Relaxed structures from a DFT study of these cases:
- diethylzinc adsorbed on a full inhibitor layer of butanethiol (bound by BuSH → C4H9S* + ½ H2; 5.9 per nm²) on bare Mo(110)
- the reaction ZnEt2 → ZnEt* + Et* (ZnEt2 = diethylzinc) at a full inhibitor layer of butanethiol (bound by BuSH → C4H9S* + ½ H2; 5.9 per nm²) on bare Mo(110)
- the reaction ZnEt2 → C4H9Zn* + H* (by C-H scission; ZnEt2 = diethylzinc) at a full inhibitor layer of butanethiol (bound by BuSH → C4H9S* + ½ H2; 5.9 per nm²) on bare Mo(110)
- the reaction [C4H9S]* + ZnEt2 → Et* + [C4H9S]ZnEt (ZnEt2 = diethylzinc) at a full inhibitor layer of butanethiol (bound by BuSH → C4H9S* + ½ H2; 5.9 per nm²) on bare Mo(110)
- diethylzinc adsorbed on a full inhibitor layer of butanethiol (bound by BuSH → C4H9S* + ½ H2; 5.9 per nm²), less one molecule per cell, on bare Mo(110)
- the reaction ZnEt2 → C4H9Zn* + H* (by C-H scission; ZnEt2 = diethylzinc) at a full inhibitor layer of butanethiol (bound by BuSH → C4H9S* + ½ H2; 5.9 per nm²), less one molecule per cell, on bare Mo(110)
- the reaction ZnEt2 → ZnEt* + Et* (ZnEt2 = diethylzinc) at a full inhibitor layer of butanethiol (bound by BuSH → C4H9S* + ½ H2; 5.9 per nm²), less one molecule per cell, on bare Mo(110)
- the reaction [C4H9S]* + ZnEt2 → Et* + [C4H9S]ZnEt* (ZnEt2 = diethylzinc) at a full inhibitor layer of butanethiol (bound by BuSH → C4H9S* + ½ H2; 5.9 per nm²), less one molecule per cell, on bare Mo(110)

They can include metastable forms and reference structures, such as a clean host or a free molecule. Learned potentials proposed many of the starting structures, and made any amorphous part.

A slab (C40H91Mo88S9Zn), relaxed in r2SCAN+rVV10 with the first 44 atoms held:
229
Lattice="12.9631 0 0 -6.1003 11.8623 0 0 0 30" pbc="T T F"
Mo 6.482 0 6
Mo 9.15 0.539 6
Mo 11.819 1.078 6
Mo 1.525 1.618 6
Mo 4.194 2.157 6
Mo 6.863 2.696 6
Mo 9.532 3.235 6
Mo -0.762 3.774 6
Mo 1.906 4.314 6
Mo 4.575 4.853 6
Mo 7.244 5.392 6
Mo -3.05 5.931 6
Mo -0.381 6.47 6
Mo 2.288 7.01 6
Mo 4.957 7.549 6
Mo 7.625 8.088 6
Mo -2.669 8.627 6
Mo 0 9.166 6
Mo 2.669 9.706 6
Mo 5.338 10.245 6
Mo -4.957 10.784 6
Mo -2.288 11.323 6
Mo 0 0 8.223
Mo 2.669 0.539 8.223
Mo 5.338 1.078 8.223
Mo 8.007 1.618 8.223
Mo 10.676 2.157 8.223
Mo 0.381 2.696 8.223
Mo 3.05 3.235 8.223
Mo 5.719 3.774 8.223
Mo 8.388 4.314 8.223
Mo -1.906 4.853 8.223
Mo 0.763 5.392 8.223
Mo 3.431 5.931 8.223
Mo 6.1 6.47 8.223
Mo 8.769 7.01 8.223
Mo -1.525 7.549 8.223
Mo 1.144 8.088 8.223
Mo 3.813 8.627 8.223
Mo 6.482 9.166 8.223
Mo -3.813 9.706 8.223
Mo -1.144 10.245 8.223
Mo 1.525 10.784 8.223
Mo 4.194 11.323 8.223
Mo 11.795 1.098 10.421
Mo 1.54 1.605 10.442
Mo 6.839 2.719 10.438
Mo 1.885 4.342 10.443
Mo -3.059 5.953 10.438
Mo 7.61 8.097 10.444
Mo -2.659 8.618 10.449
Mo 2.654 9.713 10.428
Mo 5.348 10.226 10.443
Mo -2.304 11.338 10.421
Mo 0.394 11.843 10.435
Mo 9.149 0.54 10.452
Mo 4.183 2.159 10.462
Mo 9.541 3.237 10.475
Mo -0.775 3.777 10.469
Mo 4.564 4.85 10.453
Mo 7.24 5.385 10.461
Mo -0.401 6.474 10.458
Mo 2.288 6.996 10.459
Mo 4.969 7.542 10.467
Mo 0.014 9.164 10.46
Mo -4.948 10.785 10.453
Mo 6.859 11.857 12.549
Mo 5.337 1.04 12.575
Mo 7.981 1.591 12.554
Mo 0.381 2.666 12.573
Mo 3.072 3.203 12.591
Mo 8.38 4.333 12.645
Mo -1.88 4.819 12.63
Mo 6.106 6.469 12.595
Mo 8.809 6.977 12.611
Mo 1.162 8.077 12.589
Mo 3.834 8.599 12.579
Mo -3.78 9.689 12.561
Mo -1.124 10.235 12.567
Mo 4.214 11.282 12.561
Mo 5.756 3.764 12.693
Mo 0.826 5.377 12.675
Mo 3.427 5.918 12.683
Mo -1.515 7.531 12.697
Mo 6.51 9.177 12.724
Mo 1.544 10.789 12.739
Mo 2.642 0.503 12.772
Mo 10.628 2.096 12.763
S 9.189 0.623 14.383
S 3.99 1.921 14.399
S -1.031 3.405 14.403
S 0.194 9.525 14.437
S -4.879 10.967 14.397
S 5.183 8.016 14.475
S -2.828 6.684 14.627
S 7.157 3.803 14.712
S 2.193 5.254 14.708
H 7.357 6.1 15.514
H 2.335 7.523 15.594
H -2.628 8.901 15.605
H 5.162 10.042 15.733
H 0.139 11.447 15.821
H 1.043 0.892 15.924
C 7.07 5.152 15.978
C 2.092 6.551 16.03
C -2.886 7.923 16.018
H 8.945 2.249 16.069
H 4.007 3.585 16.055
H -1.192 4.96 16.15
C 5.067 9.001 16.056
C 0.065 10.387 16.082
C -5.058 11.676 16.111
C 9.023 1.163 16.155
C 3.924 2.502 16.165
C -1.162 3.87 16.193
H 6.024 5.221 16.294
H -3.931 7.948 16.34
H 1.047 6.571 16.358
H 4.045 8.843 16.41
H -0.955 10.193 16.425
H 6.905 11.385 16.442
H 8.049 0.788 16.478
H 2.913 2.277 16.513
H 10.825 3.517 16.529
H 5.974 2.08 16.615
H 0.925 3.584 16.592
H 11.103 1.011 16.654
H 7.095 8.779 16.706
H 2.098 10.132 16.711
H -3.002 11.472 16.674
H 9.017 4.749 16.755
H 4.061 6.235 16.813
H -0.928 7.522 16.785
C 10.133 0.743 17.091
C 4.994 1.965 17.092
C -0.035 3.398 17.088
C 7.986 4.776 17.13
C -1.966 7.488 17.142
C 6.086 8.614 17.103
C 1.089 9.967 17.11
C -3.991 11.268 17.102
C 3.024 6.16 17.165
H 4.034 11.517 17.214
H 4.848 0.895 17.275
H -0.106 2.319 17.261
H 6.008 7.543 17.312
H 1.002 8.893 17.301
H -4.039 10.19 17.278
H 2.863 5.104 17.412
H -2.172 6.44 17.389
H 7.747 3.759 17.463
H 8.16 6.736 18
H 2.001 1.237 18.216
H 5.127 3.798 18.202
H 0.021 5.221 18.212
H 2.985 8.052 18.193
H -1.948 9.379 18.174
H 5.976 10.476 18.171
H 0.97 11.816 18.19
H 9.966 2.511 18.303
C 7.904 5.722 18.32
C 1.939 0.163 18.419
C 9.958 1.424 18.45
C 4.966 2.734 18.415
C -0.086 4.15 18.419
C 2.839 6.993 18.427
C -2.109 8.323 18.408
C 5.895 9.407 18.393
C 0.907 10.747 18.41
H 6.866 5.766 18.672
H 8.964 1.185 18.842
H 1.801 6.897 18.768
H -3.142 8.247 18.767
H 4.872 9.254 18.758
H -0.109 10.581 18.789
H -5.173 11.85 18.802
H 3.963 2.662 18.854
H -1.08 4.026 18.866
H 7.005 2.306 19.017
H 1.976 3.791 18.985
H 12.017 1.239 19.104
H 9.853 5.233 19.128
H 7.914 9.173 19.141
H 2.939 10.509 19.125
H -2.125 11.77 19.121
H 4.826 6.699 19.241
H -0.118 7.973 19.185
C 5.994 2.256 19.431
C 0.976 3.715 19.419
C 11.01 1.04 19.48
C 8.815 5.298 19.464
C 3.783 6.584 19.548
C -1.156 7.891 19.514
C 6.887 9.045 19.489
C 1.916 10.39 19.491
C -3.146 11.652 19.49
H 5.81 1.222 19.729
H 0.829 2.679 19.732
H 4.852 11.841 19.732
H 3.639 5.537 19.829
H -1.331 6.851 19.802
H 6.777 7.999 19.795
H 1.802 9.354 19.818
H -3.265 10.614 19.808
H 8.529 4.317 19.854
H 5.973 2.875 20.33
H 0.955 4.34 20.315
H 8.777 6.008 20.294
H 2.847 0.423 20.373
H 10.882 1.608 20.405
H 3.625 7.198 20.44
H -1.271 8.51 20.407
H 6.754 9.671 20.374
H 1.804 11.029 20.37
H 6.337 5.201 20.808
H 4.391 9.616 21.046
H 5.132 4.657 21.944
C 6.067 5.225 21.869
C 4.177 9.579 22.117
H 3.216 9.072 22.227
Zn 5.67 7.057 22.341
H 7.349 3.521 22.379
H 4.034 10.612 22.45
H 8.11 5.082 22.639
C 7.159 4.549 22.705
H 6.22 9.442 22.825
C 5.288 8.869 22.897
H 6.89 4.505 23.763
H 5.04 8.852 23.964

A slab (C40H91Mo88S9Zn), relaxed in r2SCAN+rVV10 with the first 44 atoms held:
229
Lattice="12.9631 0 0 -6.1003 11.8623 0 0 0 30" pbc="T T F"
Mo 6.482 0 6
Mo 9.15 0.539 6
Mo 11.819 1.078 6
Mo 1.525 1.618 6
Mo 4.194 2.157 6
Mo 6.863 2.696 6
Mo 9.532 3.235 6
Mo -0.762 3.774 6
Mo 1.906 4.314 6
Mo 4.575 4.853 6
Mo 7.244 5.392 6
Mo -3.05 5.931 6
Mo -0.381 6.47 6
Mo 2.288 7.01 6
Mo 4.957 7.549 6
Mo 7.625 8.088 6
Mo -2.669 8.627 6
Mo 0 9.166 6
Mo 2.669 9.706 6
Mo 5.338 10.245 6
Mo -4.957 10.784 6
Mo -2.288 11.323 6
Mo 0 0 8.223
Mo 2.669 0.539 8.223
Mo 5.338 1.078 8.223
Mo 8.007 1.618 8.223
Mo 10.676 2.157 8.223
Mo 0.381 2.696 8.223
Mo 3.05 3.235 8.223
Mo 5.719 3.774 8.223
Mo 8.388 4.314 8.223
Mo -1.906 4.853 8.223
Mo 0.763 5.392 8.223
Mo 3.431 5.931 8.223
Mo 6.1 6.47 8.223
Mo 8.769 7.01 8.223
Mo -1.525 7.549 8.223
Mo 1.144 8.088 8.223
Mo 3.813 8.627 8.223
Mo 6.482 9.166 8.223
Mo -3.813 9.706 8.223
Mo -1.144 10.245 8.223
Mo 1.525 10.784 8.223
Mo 4.194 11.323 8.223
Mo 11.794 1.098 10.421
Mo 1.54 1.606 10.444
Mo 6.839 2.719 10.437
Mo 1.885 4.342 10.443
Mo -3.058 5.954 10.438
Mo 7.61 8.097 10.445
Mo 2.653 9.713 10.427
Mo 5.348 10.226 10.442
Mo -2.305 11.338 10.422
Mo 0.393 11.843 10.435
Mo 9.148 0.539 10.452
Mo 4.183 2.16 10.464
Mo 9.541 3.236 10.474
Mo -0.775 3.777 10.469
Mo 4.564 4.852 10.453
Mo 7.241 5.385 10.46
Mo -0.4 6.476 10.458
Mo 2.288 6.997 10.459
Mo 4.97 7.542 10.466
Mo -2.659 8.617 10.451
Mo 0.012 9.163 10.459
Mo -4.949 10.784 10.45
Mo 6.858 11.857 12.547
Mo 5.336 1.042 12.578
Mo 7.979 1.592 12.552
Mo 0.38 2.667 12.575
Mo 3.075 3.203 12.596
Mo 8.382 4.334 12.644
Mo -1.878 4.819 12.624
Mo 6.108 6.471 12.595
Mo 8.809 6.974 12.614
Mo 1.164 8.078 12.587
Mo 3.833 8.602 12.578
Mo -3.779 9.687 12.559
Mo -1.123 10.237 12.565
Mo 4.214 11.281 12.561
Mo 5.76 3.768 12.69
Mo 0.827 5.376 12.672
Mo 3.43 5.918 12.685
Mo -1.512 7.53 12.701
Mo 6.51 9.178 12.729
Mo 1.542 10.788 12.742
Mo 2.636 0.498 12.773
Mo 10.626 2.094 12.764
S 9.178 0.612 14.381
S 3.977 1.904 14.403
S -1.036 3.407 14.401
S 0.188 9.517 14.435
S -4.889 10.952 14.394
S 5.177 8.006 14.472
S -2.826 6.683 14.629
S 7.157 3.801 14.711
S 2.191 5.245 14.704
H 7.355 6.098 15.512
H 2.321 7.512 15.596
H -2.633 8.905 15.602
H 5.145 10.022 15.742
H 0.118 11.433 15.825
H 1.005 0.867 15.928
C 7.072 5.149 15.977
C 2.081 6.538 16.029
C -2.893 7.927 16.015
H 8.907 2.225 16.075
H 3.974 3.569 16.056
H -1.218 4.96 16.148
C 5.056 8.979 16.059
C 0.051 10.372 16.083
C -5.079 11.652 16.111
C 9.004 1.14 16.155
C 3.905 2.485 16.167
C -1.178 3.87 16.19
H 6.027 5.214 16.297
H -3.94 7.953 16.332
H 1.035 6.552 16.354
H 4.034 8.813 16.411
H -0.968 10.17 16.424
H 6.89 11.344 16.442
H 8.038 0.745 16.478
H 2.898 2.247 16.518
H 10.81 3.508 16.522
H 11.089 1.014 16.645
H 5.962 2.085 16.61
H 0.91 3.599 16.591
H 9.023 4.757 16.748
H 7.083 8.766 16.713
H 2.085 10.123 16.712
H -3.018 11.474 16.671
H 4.049 6.224 16.816
H -0.939 7.524 16.792
C 10.124 0.733 17.086
C 4.984 1.961 17.091
C -0.049 3.402 17.084
C 7.993 4.778 17.126
C -1.978 7.492 17.145
C 6.074 8.593 17.107
C 1.076 9.955 17.112
C -4.005 11.256 17.1
H -0.111 2.322 17.249
C 3.011 6.148 17.166
H 4.04 11.507 17.208
H 4.85 0.89 17.276
H 6.002 7.52 17.311
H 0.993 8.88 17.302
H -4.038 10.177 17.275
H 2.851 5.092 17.412
H -2.186 6.444 17.391
H 7.761 3.759 17.459
H 8.164 6.735 18.001
H 1.964 1.222 18.217
H 5.112 3.796 18.201
H -0.006 5.217 18.225
H 2.969 8.039 18.194
H -1.96 9.382 18.177
H 5.949 10.451 18.18
H 0.949 11.804 18.192
H 9.944 2.497 18.303
C 7.909 5.719 18.319
C 1.918 0.147 18.418
C 9.948 1.41 18.447
C 4.957 2.731 18.414
C -0.105 4.143 18.422
C 2.823 6.981 18.427
C -2.123 8.327 18.411
C 5.877 9.381 18.399
C 0.892 10.734 18.412
H 6.87 5.761 18.669
H 8.96 1.158 18.845
H 1.784 6.885 18.766
H -3.157 8.253 18.766
H 4.855 9.218 18.762
H -0.121 10.562 18.793
H -5.19 11.819 18.804
H 3.956 2.654 18.856
H -1.098 4.008 18.869
H 7 2.311 19.006
H 1.959 3.791 18.98
H 12.014 1.239 19.082
H 9.856 5.226 19.129
H 7.897 9.165 19.15
H 2.928 10.508 19.121
H -2.141 11.785 19.116
H 4.808 6.679 19.242
H -0.135 7.973 19.192
C 5.992 2.259 19.425
C 0.961 3.706 19.416
C 11.013 1.034 19.468
C 8.818 5.295 19.465
C -1.174 7.894 19.52
C 6.871 9.023 19.494
C 1.906 10.381 19.49
C -3.159 11.65 19.487
C 3.765 6.571 19.55
H 5.813 1.225 19.727
H 0.821 2.666 19.72
H 4.864 11.835 19.722
H 3.615 5.527 19.837
H -1.352 6.855 19.808
H 6.772 7.975 19.794
H 1.8 9.344 19.814
H -3.261 10.61 19.803
H 8.529 4.316 19.856
H 5.974 2.879 20.323
H 0.938 4.322 20.317
H 8.782 6.006 20.294
H 2.824 0.418 20.371
H 10.891 1.601 20.393
H 3.611 7.191 20.44
H -1.288 8.514 20.412
H 6.729 9.643 20.382
H 1.793 11.018 20.37
H 6.312 5.21 20.807
H 4.369 9.618 21.045
H 5.115 4.664 21.95
C 6.049 5.233 21.87
C 4.147 9.576 22.114
H 3.188 9.062 22.215
Zn 5.651 7.063 22.346
H 7.33 3.525 22.369
H 3.993 10.608 22.449
H 8.098 5.085 22.624
C 7.146 4.554 22.697
H 6.185 9.451 22.838
C 5.256 8.873 22.902
H 6.886 4.509 23.757
H 5 8.852 23.967

A slab (C40H91Mo88S9Zn), relaxed in r2SCAN+rVV10 with the first 44 atoms held:
229
Lattice="12.9631 0 0 -6.1003 11.8623 0 0 0 30" pbc="T T F"
Mo 6.482 0 6
Mo 9.15 0.539 6
Mo 11.819 1.078 6
Mo 1.525 1.618 6
Mo 4.194 2.157 6
Mo 6.863 2.696 6
Mo 9.532 3.235 6
Mo -0.762 3.774 6
Mo 1.906 4.314 6
Mo 4.575 4.853 6
Mo 7.244 5.392 6
Mo -3.05 5.931 6
Mo -0.381 6.47 6
Mo 2.288 7.01 6
Mo 4.957 7.549 6
Mo 7.625 8.088 6
Mo -2.669 8.627 6
Mo 0 9.166 6
Mo 2.669 9.706 6
Mo 5.338 10.245 6
Mo -4.957 10.784 6
Mo -2.288 11.323 6
Mo 0 0 8.223
Mo 2.669 0.539 8.223
Mo 5.338 1.078 8.223
Mo 8.007 1.618 8.223
Mo 10.676 2.157 8.223
Mo 0.381 2.696 8.223
Mo 3.05 3.235 8.223
Mo 5.719 3.774 8.223
Mo 8.388 4.314 8.223
Mo -1.906 4.853 8.223
Mo 0.763 5.392 8.223
Mo 3.431 5.931 8.223
Mo 6.1 6.47 8.223
Mo 8.769 7.01 8.223
Mo -1.525 7.549 8.223
Mo 1.144 8.088 8.223
Mo 3.813 8.627 8.223
Mo 6.482 9.166 8.223
Mo -3.813 9.706 8.223
Mo -1.144 10.245 8.223
Mo 1.525 10.784 8.223
Mo 4.194 11.323 8.223
Mo 1.539 1.604 10.431
Mo 4.173 2.157 10.442
Mo 6.828 2.721 10.407
Mo 1.885 4.353 10.441
Mo 4.558 4.873 10.438
Mo 7.252 5.408 10.447
Mo -3.041 5.937 10.423
Mo 7.633 8.083 10.439
Mo -2.659 8.621 10.445
Mo 5.371 10.235 10.434
Mo -2.303 11.323 10.417
Mo 9.158 0.542 10.464
Mo 11.788 1.083 10.459
Mo 9.534 3.239 10.514
Mo -0.771 3.758 10.465
Mo -0.414 6.465 10.466
Mo 2.253 6.996 10.451
Mo 4.953 7.525 10.481
Mo 0.016 9.174 10.452
Mo 2.695 9.725 10.494
Mo -4.939 10.779 10.452
Mo 0.401 11.86 10.464
Mo 0.086 0.004 12.567
Mo 5.274 1.06 12.572
Mo 7.817 1.768 12.642
Mo 0.382 2.68 12.58
Mo 3.074 3.224 12.568
Mo 5.727 3.794 12.555
Mo 8.4 4.372 12.601
Mo 0.783 5.392 12.635
Mo 6.084 6.494 12.632
Mo 8.805 6.962 12.634
Mo -1.508 7.549 12.607
Mo 1.147 8.093 12.598
Mo 3.75 8.534 12.594
Mo -3.782 9.708 12.608
Mo -1.111 10.221 12.583
Mo 2.671 0.54 12.744
Mo 10.626 2.057 12.733
Mo 6.491 9.121 12.664
Mo 1.54 10.88 12.707
Mo 4.427 11.135 12.735
Mo -1.915 4.846 12.758
Mo 3.45 5.916 12.825
S 9.123 0.538 14.161
S 3.821 1.893 14.411
S -1.026 3.279 14.43
S -4.686 11.095 14.405
S 7.24 3.307 14.478
S -2.674 6.501 14.537
S 4.891 9.557 14.521
S 0.272 9.749 14.489
C 4.781 6.152 14.64
H 5.819 6.622 14.63
S 1.902 5.33 14.755
Zn 7.553 7.784 14.808
H 4.224 6.989 15.057
H 4.637 4.055 15.204
C 4.871 5.014 15.646
H 2.081 7.607 15.643
H -1.133 8.021 15.657
H 9.189 3.75 15.775
H 8.075 5.11 15.828
H 0.016 11.706 15.864
C 8.772 0.528 15.952
H 7.845 1.097 16.031
C 8.148 4.026 15.95
H -0.446 4.909 16.002
H 5.877 4.95 16.04
C 1.637 6.682 16.015
H 0.558 6.842 16.044
C -2.094 7.605 15.959
H -2.828 8.415 15.951
C -0.233 10.658 16.043
C 3.231 2.2 16.135
H 2.875 3.233 16.097
H -1.324 10.573 16.054
H 0.635 0.58 16.186
C -0.949 3.956 16.158
C 4.177 9.243 16.231
H 3.168 9.652 16.18
C -5.147 11.396 16.164
H 2.448 11.351 16.174
H 2.373 1.552 16.285
H 4.079 8.16 16.282
H 6.926 10.779 16.285
H -1.983 4.163 16.432
H 4.199 5.156 16.49
H 10.811 0.613 16.606
H 9.962 2.132 16.748
C 7.638 7.66 16.797
C 9.845 1.054 16.874
H 5.19 2.574 16.906
H 0.818 3.037 16.958
H 8.586 7.157 16.983
H -3.221 11.683 17.104
H 4.594 0.966 17.25
C 4.295 2.015 17.191
C -0.235 3.154 17.228
H 7.782 8.677 17.173
H -3.8 10.038 17.151
H 1.462 10.08 17.25
C -4.121 11.08 17.234
H -0.66 2.15 17.319
C 7.666 3.592 17.326
H -2.747 6.068 17.32
C -2.022 6.885 17.296
H 5.554 7.153 17.295
C 0.369 10.094 17.309
H 7.625 2.504 17.4
C 2.164 6.277 17.388
H -1.047 6.407 17.398
H 3.253 6.38 17.413
H 0.072 9.047 17.408
H 5.981 9.334 17.365
C 4.963 9.712 17.44
H 6.645 3.936 17.498
H 1.967 5.209 17.548
H 5.035 10.798 17.478
H 6.686 5.877 17.587
C 6.57 6.955 17.632
C 9.468 0.715 18.318
H 9.591 3.77 18.254
H 8.647 5.24 18.279
H 6.392 0.052 18.439
C 8.58 4.157 18.411
H 0.05 4.9 18.447
H 1.861 8.128 18.424
H -3.273 8.208 18.427
H 3.193 11.502 18.387
C 3.779 2.491 18.544
H 3.513 3.552 18.463
H 0.507 7.042 18.539
C -2.266 7.79 18.503
H -1.581 8.641 18.478
C -0.059 10.881 18.542
H 1.017 0.513 18.645
H 8.508 1.179 18.559
C -0.356 3.893 18.566
C 1.6 7.078 18.553
H 4.22 8.098 18.638
H -1.153 10.936 18.562
C -4.736 11.336 18.609
H 6.625 7.226 18.694
C 4.346 9.178 18.733
H 7.331 10.717 18.711
H 2.848 1.96 18.767
H -1.416 4.04 18.798
H 3.337 9.582 18.856
H 11.476 0.688 19.123
C 10.503 1.131 19.348
H 10.631 2.213 19.368
H 5.714 2.784 19.462
H 1.418 3.206 19.607
C 4.765 2.298 19.686
C 0.337 3.221 19.744
H -2.924 11.719 19.742
C 8.132 3.869 19.837
C -2.126 7.051 19.828
H -3.451 10.036 19.78
C -3.802 11.07 19.78
H 4.972 1.241 19.861
H 0.004 2.191 19.878
H -2.832 6.22 19.886
C 2.111 6.584 19.899
H 3.204 6.607 19.938
H 6.166 9.038 19.902
C 0.442 10.299 19.857
H 1.534 10.285 19.896
H 7.996 2.8 20.015
H -1.122 6.637 19.956
H 0.094 9.272 19.993
C 5.168 9.474 19.98
H 7.184 4.368 20.055
H 1.802 5.552 20.082
H 5.287 10.546 20.14
H 10.213 0.814 20.351
H 4.385 2.722 20.618
H 8.868 4.231 20.558
H 0.128 3.759 20.672
H 1.736 7.197 20.722
H -2.321 7.713 20.675
H 0.089 10.886 20.709
H -4.305 11.253 20.733
H 4.691 9.055 20.868

A slab (C36H81Mo88S9), relaxed in r2SCAN+rVV10 with the first 44 atoms held:
214
Lattice="12.9631 0 0 -6.1003 11.8623 0 0 0 27.5" pbc="T T F"
Mo 6.482 0 6
Mo 9.15 0.539 6
Mo 11.819 1.078 6
Mo 1.525 1.618 6
Mo 4.194 2.157 6
Mo 6.863 2.696 6
Mo 9.532 3.235 6
Mo -0.762 3.774 6
Mo 1.906 4.314 6
Mo 4.575 4.853 6
Mo 7.244 5.392 6
Mo -3.05 5.931 6
Mo -0.381 6.47 6
Mo 2.288 7.01 6
Mo 4.957 7.549 6
Mo 7.625 8.088 6
Mo -2.669 8.627 6
Mo 0 9.166 6
Mo 2.669 9.706 6
Mo 5.338 10.245 6
Mo -4.957 10.784 6
Mo -2.288 11.323 6
Mo 0 0 8.223
Mo 2.669 0.539 8.223
Mo 5.338 1.078 8.223
Mo 8.007 1.618 8.223
Mo 10.676 2.157 8.223
Mo 0.381 2.696 8.223
Mo 3.05 3.235 8.223
Mo 5.719 3.774 8.223
Mo 8.388 4.314 8.223
Mo -1.906 4.853 8.223
Mo 0.763 5.392 8.223
Mo 3.431 5.931 8.223
Mo 6.1 6.47 8.223
Mo 8.769 7.01 8.223
Mo -1.525 7.549 8.223
Mo 1.144 8.088 8.223
Mo 3.813 8.627 8.223
Mo 6.482 9.166 8.223
Mo -3.813 9.706 8.223
Mo -1.144 10.245 8.223
Mo 1.525 10.784 8.223
Mo 4.194 11.323 8.223
Mo 4.217 2.16 10.444
Mo 6.862 2.727 10.426
Mo -0.748 3.741 10.442
Mo 1.914 4.316 10.449
Mo -0.433 6.482 10.436
Mo 2.298 6.994 10.431
Mo 7.615 8.075 10.393
Mo 0.002 9.165 10.442
Mo 5.337 10.24 10.448
Mo -2.291 11.341 10.408
Mo 9.133 0.53 10.469
Mo 11.818 1.065 10.494
Mo 1.561 1.628 10.455
Mo 9.546 3.241 10.467
Mo 4.544 4.845 10.476
Mo 7.242 5.389 10.474
Mo -3.04 5.927 10.47
Mo 4.956 7.533 10.454
Mo -2.681 8.637 10.471
Mo 2.663 9.737 10.452
Mo -4.954 10.778 10.457
Mo 0.399 11.85 10.46
Mo 0.762 5.413 12.531
Mo 0.136 0.102 12.633
Mo 2.688 0.513 12.62
Mo 5.357 1.086 12.572
Mo 8.019 1.595 12.59
Mo 10.669 2.159 12.606
Mo 5.783 3.764 12.634
Mo 6.105 6.501 12.585
Mo 8.722 7.05 12.583
Mo 1.135 8.049 12.554
Mo 3.806 8.584 12.563
Mo 6.488 9.186 12.603
Mo -3.807 9.725 12.56
Mo -1.195 10.226 12.571
Mo 0.38 2.695 12.689
Mo 3.092 3.206 12.739
Mo 8.358 4.318 12.679
Mo -1.908 4.836 12.715
Mo -1.531 7.561 12.716
Mo 1.46 10.721 12.746
Mo 3.419 5.941 12.785
Mo 4.232 11.228 12.81
S 8.688 0.229 14.443
S 2.023 4.693 14.387
S -2.838 6.306 14.4
S 0.02 9.208 14.378
S 6.03 10.682 14.404
S 3.937 1.562 14.485
S 4.475 7.375 14.518
S -1.147 3.097 14.557
S 7.087 3.618 14.686
H 11.329 1.064 15.721
H -2.644 11.495 15.814
H 5.724 5.153 15.949
H 7.407 5.707 15.921
H 2.516 7.659 15.903
C 3.392 0.703 16.039
H -1.141 6.643 16.012
H 3.629 9.014 16.019
H -4.705 9.71 15.951
C 11.388 2.098 16.066
C 6.763 4.832 16.057
C -2.228 6.643 16.107
C 3.564 7.923 16.058
H 5.731 9.135 16.118
C 0.305 9.823 16.115
H 1.379 9.998 16.134
H -0.212 10.785 16.135
H 7.186 0.612 16.224
C 8.269 0.733 16.179
H 2.336 0.953 16.171
H 8.46 1.806 16.182
H 0.513 4.657 16.186
C 1.564 4.957 16.153
C 6.159 10.136 16.161
H 1.611 6.039 16.29
H -2.571 7.656 16.327
H 10.392 2.428 16.371
H 10.402 4.627 16.75
C 7.564 10.053 16.73
H 0.427 1.995 16.813
H 5.505 10.77 16.763
H 3.463 4.38 16.982
H 5.282 0.864 17.062
H 2.223 3.15 17.095
C -2.702 5.642 17.138
H -5.056 11.041 17.055
H 10.049 0.148 17.226
C -0.566 2.275 17.183
C 2.396 4.226 17.18
H 0.334 7.953 17.193
H -1.205 8.799 17.247
C 8.968 0.037 17.325
C 4.224 1.079 17.254
H 9.188 5.767 17.311
C 4.166 7.37 17.332
H 5.258 7.422 17.27
C -0.124 8.948 17.27
H 2.667 10.825 17.319
H 4.163 2.156 17.435
H 6.397 3.19 17.378
H 8.041 3.784 17.437
C 6.995 4.11 17.375
H 3.928 6.308 17.421
H -0.514 3.334 17.461
H 7.368 8.061 17.485
C 7.561 9.059 17.895
H -3.249 8.873 18.065
H 12.101 0.391 18.184
H -0.873 5.646 18.26
H -2.248 11.098 18.275
C 12.049 1.458 18.424
C -1.942 5.805 18.45
C 3.753 0.306 18.481
H 5.623 5.304 18.512
H 3.948 9.181 18.457
H 2.677 0.475 18.611
C 2.042 4.701 18.588
C 6.645 4.928 18.612
H 2.176 5.787 18.644
C 3.705 8.118 18.578
H 6.716 9.283 18.56
C 0.271 9.597 18.593
H 1.356 9.713 18.617
H -0.137 10.61 18.62
H 7.421 0.624 18.698
C 8.515 0.642 18.654
H 8.787 1.704 18.671
H 11.01 1.661 18.698
H 7.284 5.819 18.669
H 2.613 8.062 18.652
C -4.119 9.031 18.709
H 0.977 4.523 18.767
H -2.032 6.839 18.796
H 10.572 3.82 19.201
H -3.964 9.969 19.246
H 1.029 1.532 19.382
H -4.136 8.225 19.448
H 3.93 4.172 19.511
C -2.434 4.861 19.536
C -0.015 1.747 19.616
H 5.557 0.504 19.681
H 2.676 2.945 19.671
C 2.86 4.02 19.672
C 4.479 0.655 19.773
H 6.114 3.231 19.847
H 9.491 5.08 19.794
H 5.423 7.63 19.808
H 0.192 7.802 19.81
C -0.19 8.827 19.822
H 4.082 11.778 19.846
H -0.078 2.798 19.91
C 6.764 4.109 19.891
C 4.332 7.593 19.862
H -1.28 8.772 19.869
H 2.644 10.767 19.939
C 2.99 11.801 19.877
H 4.324 1.698 20.049
H 7.783 3.744 20.036
H 4.049 6.554 20.044
H -1.84 4.945 20.449
H -0.296 1.143 20.482
H 4.13 0.033 20.601
H 2.612 4.399 20.666
H 4.017 8.181 20.728
H 0.159 9.305 20.74
H 8.793 0.444 20.799
H 6.485 4.689 20.774
